Computed values

compound & symmetry & functional & mean atomic volume [Å³ per atom] \\
\hline
AgCuPtSn & F-43m & WC & 16.2 \\
ordered Sn$_{0.5}$Si$_{0.5}$O$_2$ & P2 & PBEsol & 14.8 \\
Al2GaInN4 & I-4, tetragonal & r2SCAN+D3(BJ)-ATM & 11.7 \\
TiNbCo3Al3 & P-4m2 & PET-OMat-S (machine-learned potential) & 13.7 \\